We ran r²SCAN+rVV10 on Bi2O2ClF in P2_1/m, monoclinic and found that its net spin moment is 0.0 μB/atom.